Computed values

## ScGeBiTe4 (space group R3m), sheet, 1 layer
rev-vdW-DF2 results
remark: doubtful
conduction band minimum below the vacuum level: 4.99 eV

## trigonal Nb2Pt3S6Se4 (space group P3m1), Ta on the Nb site (next to 6 S), 1 in every 6 substituted
optB88-vdW results
electronic DOS in a window of about ±0.4 eV centered on the Fermi energy: 0.324 states/eV per atom

## Sc2Pd2Sn (space group R-3m), (0001) surface, 9.8 Å film
DFT (r2SCAN) results
electronic DOS in a window of about ±0.2 eV centered on the Fermi energy: 0.726 states/eV per atom

## monoclinic Ag3PTe2S2 (space group Pc)
DFT (r2SCAN) results
remark: doubtful: the cell and its end members may not have kept one structure
mixing energy relative to Ag3PS4 and Ag3PTe4 in the Pmn21 structure: 18.73 meV/atom

## tetragonal Ti4MoC4(001) slab (space group I4/m), slab thickness = 8.6 Å
DFT (r2SCAN) results
electronic DOS in a window of about ±0.2 eV centered on the Fermi energy: 0.272 states/eV per atom

## hexagonal VIrGa(10-10) slab (space group P-62m), slab thickness = 12.4 Å
HISS results
remark: doubtful: the cells may be in different spin or electronic states, so their differences needn't come from the stated change
E_vac − E_F: 4.46 eV

## β-Y2Si2O7
evGW@r2SCAN results
computed width of the largest electronic gap close to E_F: 7.657 eV
computed energy gap between occupied and unoccupied states: 7.657 eV

## Cd4HgS2Se3 (space group R3m), (11-20) surface, 4.2 Å film
TASK results
conduction band minimum below the vacuum level: 3.14 eV

## Hf3TiS4Se4 (space group Cm)
PET-OMAD-S+D3(BJ) (machine-learned potential) results
remark: without LO-TO splitting
highest Γ-point phonon frequency: 340 cm^-1

## orthorhombic Nb6Mo5Mn (space group Immm)
DFT-PBEsol results
K_0: 231 GPa

## high-pressure clinoenstatite (MgSiO3) (space group C2/c), As on the Si site, 1 in every 8 substituted
DFT (r2SCAN) results
ΔE_sub: 6.64 eV

## rhombohedral CaI2 (space group R-3m)
r2SCAN+D3(BJ) results
cell volume per atom: 40.7 Å³/atom

## Ti2IrAl3 (space group P63/mmc), Ru substituting for Ir, 1 in 6
PET-OMat-S (machine-learned potential) results
ΔE_sub: 0.88 eV

## rhombohedral IrCo2NiGa4(11-20) slab (space group R-3m), slab thickness = 10.3 Å
hybrid DFT (HSE06) results
remark: doubtful: the cells may be in different spin or electronic states, so their differences needn't come from the stated change
net magnetization: 0.38 μB/atom

## tetragonal Nb4N5 (space group I4/m), Hf on the Nb site, x_Hf = 6.25%
optB86b-vdW results
electronic DOS in a window of about ±0.4 eV centered on the Fermi energy: 0.229 states/eV per atom

## tetragonal PtPd2In (space group P4/mmm)
PET-OMat-S (machine-learned potential) results
K_0: 156 GPa